gas-phase insertion Pt(MeCp)(CH3)3 + GeH2 → Pt(GeH2CH3)(MeCp)(CH3)2 / ωB97X-D3(BJ) / Hirshfeld charge on the Pt in the product: 0.39 e / Hirshfeld charge on the Ge in the product: 0.20 e